Relaxed structures from a DFT study of the reaction O-Fe(iPr-amd)* + H2O + H2O → O-Fe(OH)* + HiPr-amd + H2O (co-reactant's ligand exchange; following O-H* + Fe(iPr-amd)2 → O-Fe(iPr-amd)* + HiPr-amd; the grafted Fe is bonded to one O and one OH of the surface; iPr-amd = N,N'-diisopropylacetamidinato) on α-cristobalite SiO2(101) with 4.9 single silanols per nm²

They can include metastable forms and reference structures, such as a clean host or a free molecule. Learned potentials proposed many of the starting structures, and made any amorphous part.

A slab (C8FeH32N2O64Si32, net moment 4 μB), relaxed in r2SCAN+rVV10 with the first 40 atoms held:
139
Lattice="12.8567 0 0 -2.0524 12.6918 0 0 0 27.5" pbc="T T F"
H 7.08 2.814 6
H 3.353 5.987 6
H -0.375 9.16 6
H 8.755 12.333 6
H 1.73 0.184 6.474
H 10.859 3.357 6.474
H 7.132 6.53 6.474
H 3.405 9.703 6.474
O 5.86 1.102 7.332
O 2.133 4.275 7.332
O 11.262 7.448 7.332
O 7.535 10.621 7.332
Si 6.589 2.542 7.355
Si 2.862 5.715 7.355
Si -0.866 8.888 7.355
Si 8.264 12.061 7.355
Si 2.254 0.294 7.843
O 9.266 0.518 7.774
Si 11.383 3.467 7.843
O 5.539 3.691 7.774
Si 7.656 6.64 7.843
O 1.812 6.864 7.774
Si 3.929 9.813 7.843
O 10.942 10.037 7.774
O 0 2.816 7.898
O 9.129 5.989 7.898
O 5.402 9.162 7.898
O 1.675 12.335 7.898
Si 5.232 0.017 8.345
O 2.383 1.84 8.29
Si 1.505 3.19 8.345
O 11.512 5.013 8.29
Si 10.634 6.363 8.345
O 7.785 8.186 8.29
Si 6.907 9.536 8.345
O 4.058 11.358 8.29
O 7.806 2.577 8.414
O 4.078 5.75 8.414
O 0.351 8.923 8.414
O 9.48 12.096 8.414
Si 5.38 4.896 8.848
Si 9.106 1.72 8.852
O 10.408 2.674 8.866
O 6.681 5.851 8.862
Si 1.649 8.061 8.851
O 2.951 9.019 8.863
Si 10.779 11.237 8.855
O -0.776 12.194 8.863
O 5.225 0.662 9.831
O 1.531 3.816 9.831
O 10.662 7.006 9.822
O 6.924 10.19 9.822
O 1.461 7.426 10.323
O 8.912 1.149 10.354
O 5.211 4.331 10.35
O 10.571 10.666 10.351
O 0.082 2.14 11.245
O 9.228 5.319 11.228
O 5.466 8.515 11.209
Si 4.551 0.426 11.282
Si 0.861 3.563 11.272
Si 9.998 6.746 11.261
Si 6.264 9.92 11.262
O 1.718 11.709 11.254
O -0.168 4.768 11.596
O 8.965 7.939 11.601
O 5.234 11.11 11.638
O 3.579 1.652 11.677
Si 9.405 1.347 11.885
Si 5.686 4.565 11.879
Si 1.94 7.675 11.85
Si 11.082 10.84 11.881
O 10.87 0.729 12.122
O 7.149 3.939 12.149
O 3.415 7.062 12.111
O 2.067 9.243 12.144
O -0.313 10.209 12.076
O 9.51 2.906 12.288
O 5.823 6.13 12.256
O -1.667 12.404 12.285
O 5.749 0.445 12.39
Si 12.421 1.095 12.377
O 1.999 3.59 12.417
Si 8.701 4.299 12.379
O 11.156 6.768 12.39
Si 4.947 7.483 12.354
O 7.425 9.931 12.387
Si 1.234 10.617 12.381
Si -0.377 5.902 12.736
Si 8.749 9.068 12.745
Si 5.015 12.275 12.727
O 8.352 0.55 12.832
Si 3.359 2.8 12.809
O 4.613 3.823 12.823
O 0.896 6.893 12.816
O 10.021 10.058 12.831
O -0.235 1.786 13.842
O 8.948 5.002 13.832
O 5.155 8.199 13.809
O 1.51 11.175 13.83
H 9.866 4.981 14.142
O -0.728 5.184 14.158
H 6.059 8.162 14.152
O 8.4 8.346 14.165
O 4.652 11.605 14.198
H 0.63 1.657 14.253
O 3.091 2.207 14.285
H -0.336 4.318 14.316
H 8.733 7.45 14.29
H 4.855 10.665 14.304
H 7.069 2.004 14.562
H 3.838 1.91 14.857
H 5.956 3.343 14.853
Fe 2.578 12.131 14.992
C 6.716 2.713 15.314
H -0.878 12.281 15.302
H 7.559 3.346 15.595
H 0.214 10.091 16.004
N 5.043 1.129 16.115
C -1.002 12.54 16.357
H 7.643 0.414 16.513
H 1.073 0.937 16.455
C 6.159 1.981 16.522
H 10.877 12.183 16.689
N 1.404 12.372 16.658
C 4.082 0.782 17.005
C 0.09 10.384 17.048
C 7.241 1.152 17.212
H 5.796 2.736 17.231
C 0.129 11.903 17.163
H -0.864 9.995 17.409
H 8.064 1.786 17.552
H 0.894 9.931 17.629
H 3.599 2.644 17.933
H 6.839 0.617 18.075
C 3.773 1.605 18.218
H 0.012 12.175 18.221
H 2.897 1.232 18.742
H 4.618 1.595 18.909

A slab (C8FeH32N2O64Si32, net moment 4 μB), relaxed in r2SCAN+rVV10 with the first 40 atoms held:
139
Lattice="12.8567 0 0 -2.0524 12.6918 0 0 0 27.5" pbc="T T F"
H 7.08 2.814 6
H 3.353 5.987 6
H -0.375 9.16 6
H 8.755 12.333 6
H 1.73 0.184 6.474
H 10.859 3.357 6.474
H 7.132 6.53 6.474
H 3.405 9.703 6.474
O 5.86 1.102 7.332
O 2.133 4.275 7.332
O 11.262 7.448 7.332
O 7.535 10.621 7.332
Si 6.589 2.542 7.355
Si 2.862 5.715 7.355
Si -0.866 8.888 7.355
Si 8.264 12.061 7.355
Si 2.254 0.294 7.843
O 9.266 0.518 7.774
Si 11.383 3.467 7.843
O 5.539 3.691 7.774
Si 7.656 6.64 7.843
O 1.812 6.864 7.774
Si 3.929 9.813 7.843
O 10.942 10.037 7.774
O 0 2.816 7.898
O 9.129 5.989 7.898
O 5.402 9.162 7.898
O 1.675 12.335 7.898
Si 5.232 0.017 8.345
O 2.383 1.84 8.29
Si 1.505 3.19 8.345
O 11.512 5.013 8.29
Si 10.634 6.363 8.345
O 7.785 8.186 8.29
Si 6.907 9.536 8.345
O 4.058 11.358 8.29
O 7.806 2.577 8.414
O 4.078 5.75 8.414
O 0.351 8.923 8.414
O 9.48 12.096 8.414
Si 5.381 4.896 8.849
Si 9.107 1.719 8.852
O 10.407 2.676 8.865
O 6.681 5.852 8.862
Si 1.649 8.063 8.852
O 2.952 9.019 8.862
Si 10.779 11.236 8.854
O -0.777 12.194 8.863
O 5.222 0.655 9.832
O 1.522 3.821 9.828
O 10.653 7.007 9.823
O 6.928 10.192 9.819
O 1.461 7.449 10.333
O 10.574 10.656 10.346
O 8.926 1.144 10.355
O 5.215 4.336 10.354
O 9.195 5.351 11.245
O 5.448 8.537 11.212
Si 4.535 0.439 11.279
O 0.05 2.171 11.253
Si 0.842 3.586 11.267
Si 9.98 6.77 11.263
Si 6.25 9.941 11.253
O 1.693 11.727 11.281
O 3.57 1.681 11.64
O -0.176 4.802 11.584
O 8.958 7.975 11.594
O 5.229 11.147 11.598
Si 9.398 1.361 11.889
Si 5.671 4.578 11.888
Si 1.928 7.703 11.865
Si 11.073 10.853 11.878
O 3.401 7.088 12.132
O -0.328 10.219 12.102
O 10.86 0.75 12.168
O 7.132 3.954 12.182
O 2.054 9.269 12.176
O -1.672 12.424 12.244
O 9.499 2.926 12.264
O 5.803 6.146 12.257
O 5.729 0.456 12.392
Si 12.419 1.111 12.386
O 1.981 3.61 12.412
Si 8.688 4.314 12.387
O 11.135 6.788 12.395
Si 4.937 7.504 12.36
O 7.402 9.957 12.387
Si 1.214 10.641 12.417
Si -0.392 5.926 12.732
Si 8.73 9.1 12.739
Si 5.003 12.29 12.711
O 8.327 0.58 12.829
Si 3.338 2.809 12.791
O 4.595 3.83 12.825
O 0.878 6.92 12.822
O 10 10.091 12.83
O 5.158 8.224 13.813
O -0.193 1.772 13.857
O 8.948 4.984 13.853
O 1.476 11.203 13.869
H 9.871 4.976 14.148
H 6.065 8.187 14.148
H 0.707 1.702 14.203
O -0.746 5.2 14.151
O 8.369 8.378 14.157
H 4.85 10.624 14.224
O 4.66 11.571 14.161
O 3.072 2.18 14.25
H 6.443 2.315 14.28
H -0.322 4.354 14.329
H 8.765 7.517 14.328
H 3.86 1.866 14.776
Fe 2.622 12.121 14.989
H 6.722 4.44 15.245
C 6.373 2.321 15.373
H 8.515 2.555 15.517
H 5.022 4.024 15.489
H 7.975 0.872 15.598
N 5.315 1.342 15.658
C 6.043 3.763 15.768
C 7.739 1.891 15.906
H 6.17 3.939 16.837
H 0.498 10.481 16.794
C 4.854 1.031 16.881
H -0.471 11.954 16.852
N 2.118 12.587 16.878
H 7.782 1.937 16.997
C 0.163 11.293 17.445
H 4.408 2.775 18.023
C 1.366 12.048 17.996
C 5.028 1.88 18.106
H 6.059 2.21 18.204
H 2.615 10.307 18.231
H -0.432 10.865 18.253
H 3.048 0.177 18.624
C 2.246 11.132 18.845
H 4.746 1.343 19.008
H 3.11 11.667 19.242
H 1.682 10.714 19.681

A slab (FeH16O65Si32, net moment 4 μB), relaxed in r2SCAN+rVV10 with the first 40 atoms held:
114
Lattice="12.8567 0 0 -2.0524 12.6918 0 0 0 27.5" pbc="T T F"
H 7.08 2.814 6
H 3.353 5.987 6
H -0.375 9.16 6
H 8.755 12.333 6
H 1.73 0.184 6.474
H 10.859 3.357 6.474
H 7.132 6.53 6.474
H 3.405 9.703 6.474
O 5.86 1.102 7.332
O 2.133 4.275 7.332
O 11.262 7.448 7.332
O 7.535 10.621 7.332
Si 6.589 2.542 7.355
Si 2.862 5.715 7.355
Si -0.866 8.888 7.355
Si 8.264 12.061 7.355
Si 2.254 0.294 7.843
O 9.266 0.518 7.774
Si 11.383 3.467 7.843
O 5.539 3.691 7.774
Si 7.656 6.64 7.843
O 1.812 6.864 7.774
Si 3.929 9.813 7.843
O 10.942 10.037 7.774
O 0 2.816 7.898
O 9.129 5.989 7.898
O 5.402 9.162 7.898
O 1.675 12.335 7.898
Si 5.232 0.017 8.345
O 2.383 1.84 8.29
Si 1.505 3.19 8.345
O 11.512 5.013 8.29
Si 10.634 6.363 8.345
O 7.785 8.186 8.29
Si 6.907 9.536 8.345
O 4.058 11.358 8.29
O 7.806 2.577 8.414
O 4.078 5.75 8.414
O 0.351 8.923 8.414
O 9.48 12.096 8.414
Si 9.109 1.721 8.85
O 10.407 2.677 8.865
Si 5.378 4.895 8.854
O 6.68 5.849 8.862
Si 1.649 8.062 8.851
O 2.951 9.02 8.863
Si 10.778 11.236 8.855
O -0.776 12.193 8.863
O 1.514 3.834 9.819
O 10.655 7.012 9.82
O 6.942 10.186 9.819
O 5.227 0.635 9.85
O 1.46 7.444 10.329
O 10.566 10.656 10.346
O 8.933 1.148 10.352
O 5.201 4.338 10.359
O 0.066 2.171 11.249
O 9.19 5.358 11.232
O 5.443 8.531 11.199
Si 6.256 9.926 11.245
Si 4.518 0.423 11.288
Si 0.839 3.596 11.26
Si 9.978 6.773 11.258
O 1.653 11.724 11.276
O -0.19 4.8 11.583
O 8.956 7.98 11.586
O 5.24 11.146 11.569
O 3.588 1.677 11.68
Si 9.408 1.379 11.884
Si 5.668 4.575 11.894
Si 1.922 7.695 11.862
Si 11.053 10.854 11.881
O 3.398 7.092 12.129
O -0.354 10.203 12.109
O 10.865 0.765 12.172
O 7.133 3.952 12.157
O 2.038 9.266 12.167
O -1.676 12.423 12.242
O 9.505 2.942 12.258
O 5.8 6.145 12.258
O 5.69 0.363 12.449
Si 12.427 1.119 12.389
O 1.998 3.643 12.378
Si 8.682 4.326 12.38
O 11.131 6.792 12.391
Si 4.934 7.503 12.355
O 7.39 9.946 12.394
Si 1.184 10.625 12.406
Si -0.402 5.925 12.733
Si 8.722 9.09 12.744
Si 5.04 12.267 12.7
O 8.32 0.6 12.811
Si 3.331 2.831 12.81
O 4.604 3.83 12.848
O 0.874 6.913 12.818
O 9.978 10.099 12.834
O 8.93 5.011 13.838
O 5.158 8.239 13.8
O -0.178 1.784 13.853
O 1.461 11.192 13.862
H 0.729 1.749 14.191
H 9.841 4.971 14.164
O -0.756 5.207 14.153
H 6.056 8.174 14.154
O 8.367 8.356 14.154
H 4.893 10.599 14.242
O 4.726 11.549 14.157
O 2.981 2.226 14.258
H 8.74 7.481 14.309
H -0.315 4.376 14.358
Fe 2.69 12.346 14.571
H 3.719 1.978 14.882
O 4.97 1.194 15.54
H 5.334 1.263 16.423

A slab (FeH16O65Si32, net moment 4 μB), relaxed in r2SCAN+rVV10 with the first 40 atoms held:
114
Lattice="12.8567 0 0 -2.0524 12.6918 0 0 0 27.5" pbc="T T F"
H 7.08 2.814 6
H 3.353 5.987 6
H -0.375 9.16 6
H 8.755 12.333 6
H 1.73 0.184 6.474
H 10.859 3.357 6.474
H 7.132 6.53 6.474
H 3.405 9.703 6.474
O 5.86 1.102 7.332
O 2.133 4.275 7.332
O 11.262 7.448 7.332
O 7.535 10.621 7.332
Si 6.589 2.542 7.355
Si 2.862 5.715 7.355
Si -0.866 8.888 7.355
Si 8.264 12.061 7.355
Si 2.254 0.294 7.843
O 9.266 0.518 7.774
Si 11.383 3.467 7.843
O 5.539 3.691 7.774
Si 7.656 6.64 7.843
O 1.812 6.864 7.774
Si 3.929 9.813 7.843
O 10.942 10.037 7.774
O 0 2.816 7.898
O 9.129 5.989 7.898
O 5.402 9.162 7.898
O 1.675 12.335 7.898
Si 5.232 0.017 8.345
O 2.383 1.84 8.29
Si 1.505 3.19 8.345
O 11.512 5.013 8.29
Si 10.634 6.363 8.345
O 7.785 8.186 8.29
Si 6.907 9.536 8.345
O 4.058 11.358 8.29
O 7.806 2.577 8.414
O 4.078 5.75 8.414
O 0.351 8.923 8.414
O 9.48 12.096 8.414
Si 9.109 1.721 8.85
O 10.408 2.677 8.865
Si 5.379 4.895 8.854
O 6.681 5.849 8.862
Si 1.649 8.062 8.851
O 2.951 9.02 8.863
Si 10.778 11.236 8.855
O -0.776 12.193 8.863
O 5.226 0.636 9.85
O 1.515 3.833 9.82
O 10.655 7.011 9.82
O 6.944 10.186 9.818
O 1.458 7.445 10.329
O 10.565 10.657 10.346
O 8.931 1.148 10.352
O 5.202 4.339 10.36
O 0.068 2.166 11.248
O 9.196 5.352 11.232
O 5.447 8.526 11.195
Si 6.259 9.922 11.244
Si 4.52 0.419 11.288
Si 0.841 3.592 11.26
Si 9.98 6.769 11.259
O 1.655 11.72 11.271
O -0.189 4.795 11.585
O 8.956 7.974 11.589
O 5.24 11.139 11.569
O 3.589 1.672 11.684
Si 9.407 1.375 11.884
Si 5.67 4.573 11.895
Si 1.923 7.693 11.862
Si 11.054 10.851 11.882
O 3.4 7.09 12.124
O -0.352 10.2 12.105
O 10.866 0.76 12.166
O 7.135 3.951 12.156
O 2.04 9.263 12.172
O -1.675 12.419 12.247
O 9.504 2.936 12.263
O 5.801 6.143 12.262
O 5.692 0.358 12.448
Si 12.427 1.116 12.388
O 1.999 3.638 12.38
Si 8.684 4.322 12.381
O 11.135 6.79 12.391
Si 4.936 7.501 12.353
O 7.392 9.942 12.393
Si 1.185 10.624 12.404
Si -0.399 5.921 12.734
Si 8.724 9.086 12.745
Si 5.04 12.26 12.701
O 8.322 0.592 12.811
Si 3.333 2.828 12.811
O 4.606 3.827 12.847
O 0.877 6.909 12.818
O 9.981 10.093 12.834
O 8.931 5.009 13.839
O 5.156 8.242 13.795
O -0.183 1.783 13.852
O 1.461 11.195 13.859
H 0.72 1.739 14.197
H 9.842 4.97 14.164
O -0.754 5.204 14.154
H 6.052 8.176 14.154
O 8.368 8.355 14.156
H 4.885 10.588 14.235
O 4.726 11.54 14.156
O 2.988 2.228 14.263
H 8.74 7.48 14.313
H -0.318 4.37 14.355
Fe 2.689 12.35 14.568
H 3.729 1.986 14.885
O 4.982 1.191 15.541
H 5.384 1.263 16.407

A slab (FeH16O65Si32, net moment 4 μB), relaxed in r2SCAN+rVV10 with the first 40 atoms held:
114
Lattice="12.8567 0 0 -2.0524 12.6918 0 0 0 27.5" pbc="T T F"
H 7.08 2.814 6
H 3.353 5.987 6
H -0.375 9.16 6
H 8.755 12.333 6
H 1.73 0.184 6.474
H 10.859 3.357 6.474
H 7.132 6.53 6.474
H 3.405 9.703 6.474
O 5.86 1.102 7.332
O 2.133 4.275 7.332
O 11.262 7.448 7.332
O 7.535 10.621 7.332
Si 6.589 2.542 7.355
Si 2.862 5.715 7.355
Si -0.866 8.888 7.355
Si 8.264 12.061 7.355
Si 2.254 0.294 7.843
O 9.266 0.518 7.774
Si 11.383 3.467 7.843
O 5.539 3.691 7.774
Si 7.656 6.64 7.843
O 1.812 6.864 7.774
Si 3.929 9.813 7.843
O 10.942 10.037 7.774
O 0 2.816 7.898
O 9.129 5.989 7.898
O 5.402 9.162 7.898
O 1.675 12.335 7.898
Si 5.232 0.017 8.345
O 2.383 1.84 8.29
Si 1.505 3.19 8.345
O 11.512 5.013 8.29
Si 10.634 6.363 8.345
O 7.785 8.186 8.29
Si 6.907 9.536 8.345
O 4.058 11.358 8.29
O 7.806 2.577 8.414
O 4.078 5.75 8.414
O 0.351 8.923 8.414
O 9.48 12.096 8.414
Si 9.109 1.721 8.849
O 10.407 2.678 8.865
Si 5.379 4.895 8.854
O 6.68 5.85 8.862
Si 1.649 8.062 8.851
O 2.951 9.021 8.862
Si 10.778 11.236 8.854
O -0.776 12.193 8.863
O 5.225 0.64 9.848
O 1.513 3.837 9.818
O 10.652 7.012 9.82
O 6.939 10.187 9.819
O 8.936 1.142 10.35
O 1.463 7.444 10.33
O 10.566 10.656 10.345
O 5.206 4.334 10.36
O 9.187 5.365 11.238
O 5.447 8.532 11.204
Si 6.257 9.928 11.247
Si 4.519 0.429 11.287
O 0.069 2.177 11.253
Si 0.841 3.602 11.26
Si 9.977 6.779 11.26
O 1.66 11.727 11.278
O -0.188 4.806 11.584
O 8.958 7.988 11.59
O 5.239 11.146 11.576
O 3.585 1.68 11.679
Si 9.415 1.378 11.879
Si 5.672 4.571 11.895
Si 1.927 7.697 11.862
Si 11.059 10.856 11.877
O 3.402 7.092 12.132
O -0.348 10.203 12.1
O 10.872 0.764 12.171
O 9.511 2.943 12.244
O 7.136 3.949 12.164
O 2.044 9.268 12.164
O -1.667 12.426 12.234
O 5.803 6.142 12.254
O 5.697 0.38 12.442
Si 12.434 1.12 12.39
O 2.003 3.654 12.376
Si 8.687 4.324 12.382
O 11.132 6.798 12.391
Si 4.939 7.5 12.358
O 7.393 9.955 12.394
Si 1.189 10.626 12.405
Si -0.4 5.932 12.733
Si 8.726 9.101 12.746
Si 5.04 12.276 12.696
O 8.326 0.603 12.81
Si 3.33 2.834 12.81
O 0.877 6.918 12.819
O 9.985 10.105 12.834
O 4.611 3.824 12.85
O 8.941 4.991 13.846
O 5.168 8.229 13.804
O -0.172 1.777 13.856
O 1.46 11.19 13.863
H 0.735 1.746 14.195
H 9.857 4.964 14.159
O -0.761 5.218 14.154
H 6.068 8.163 14.156
O 8.363 8.377 14.158
O 4.716 11.578 14.162
O 2.976 2.232 14.257
H 4.918 10.639 14.279
H -0.297 4.406 14.381
H 8.777 7.529 14.35
Fe 2.682 12.346 14.583
H 3.71 1.975 14.886
O 4.853 1.14 15.649
H 5.638 1.477 16.081

A slab (FeH16O65Si32, net moment 4 μB), relaxed in r2SCAN+rVV10 with the first 40 atoms held:
114
Lattice="12.8567 0 0 -2.0524 12.6918 0 0 0 27.5" pbc="T T F"
H 7.08 2.814 6
H 3.353 5.987 6
H -0.375 9.16 6
H 8.755 12.333 6
H 1.73 0.184 6.474
H 10.859 3.357 6.474
H 7.132 6.53 6.474
H 3.405 9.703 6.474
O 5.86 1.102 7.332
O 2.133 4.275 7.332
O 11.262 7.448 7.332
O 7.535 10.621 7.332
Si 6.589 2.542 7.355
Si 2.862 5.715 7.355
Si -0.866 8.888 7.355
Si 8.264 12.061 7.355
Si 2.254 0.294 7.843
O 9.266 0.518 7.774
Si 11.383 3.467 7.843
O 5.539 3.691 7.774
Si 7.656 6.64 7.843
O 1.812 6.864 7.774
Si 3.929 9.813 7.843
O 10.942 10.037 7.774
O 0 2.816 7.898
O 9.129 5.989 7.898
O 5.402 9.162 7.898
O 1.675 12.335 7.898
Si 5.232 0.017 8.345
O 2.383 1.84 8.29
Si 1.505 3.19 8.345
O 11.512 5.013 8.29
Si 10.634 6.363 8.345
O 7.785 8.186 8.29
Si 6.907 9.536 8.345
O 4.058 11.358 8.29
O 7.806 2.577 8.414
O 4.078 5.75 8.414
O 0.351 8.923 8.414
O 9.48 12.096 8.414
Si 9.107 1.722 8.848
O 10.408 2.677 8.864
Si 5.377 4.89 8.853
O 6.677 5.849 8.863
Si 1.651 8.064 8.856
O 2.954 9.02 8.863
Si 10.78 11.238 8.855
O -0.776 12.194 8.863
O 5.263 0.661 9.82
O 1.528 3.838 9.822
O 10.653 7.013 9.82
O 6.894 10.169 9.834
O 8.93 1.148 10.349
O 5.19 4.294 10.343
O 1.467 7.485 10.353
O 10.578 10.671 10.354
Si 4.557 0.422 11.246
O 0.071 2.19 11.243
O 9.147 5.394 11.229
O 1.724 11.703 11.223
Si 0.857 3.607 11.266
Si 9.966 6.792 11.256
O 5.446 8.554 11.323
Si 6.247 9.958 11.294
O 3.55 1.644 11.555
O -0.159 4.818 11.594
O 8.97 8.019 11.582
O 5.252 11.187 11.648
Si 9.42 1.408 11.87
Si 5.653 4.515 11.881
Si 1.917 7.72 11.894
Si 11.071 10.884 11.886
O 7.129 3.918 12.144
O -0.323 10.265 12.117
O 10.873 0.78 12.152
O 9.536 2.978 12.211
O 5.761 6.088 12.219
O 3.382 7.101 12.173
O 2.034 9.285 12.248
O -1.666 12.454 12.25
O 5.723 0.467 12.378
Si 12.426 1.144 12.383
O 2.014 3.621 12.398
Si 8.67 4.334 12.364
O 11.119 6.787 12.39
Si 4.932 7.458 12.412
O 7.422 9.996 12.405
Si 1.217 10.683 12.401
Si 3.329 2.736 12.733
Si -0.408 5.936 12.743
Si 8.743 9.124 12.747
Si 5.026 12.371 12.721
O 8.348 0.658 12.829
O 4.603 3.73 12.832
O 0.853 6.942 12.836
O 10.013 10.117 12.845
O -0.197 1.818 13.847
O 8.905 4.998 13.832
O 1.509 11.371 13.817
O 5.169 8.038 13.915
O 2.994 1.961 14.125
H 3.296 1.046 14.206
H 0.707 1.772 14.187
H 9.811 4.956 14.168
O -0.766 5.211 14.156
H 6.091 8.095 14.203
O 8.379 8.39 14.154
O 4.71 11.747 14.222
H -0.35 4.364 14.349
H 8.791 7.541 14.345
H 5.397 11.281 14.714
Fe 2.907 10.799 14.898
H 4.097 8.918 15.681
O 3.793 9.753 16.053
